First-principles data

TaPt2SeS4Te (Cm, no. 8) by rVV10 => K_0 45 GPa